Simulation summary

When the (110) surface of W3GeSi5 [I4mm] (9.1 Å film) is calculated with optB88-vdW, the theoretical band gap is 0.0 eV.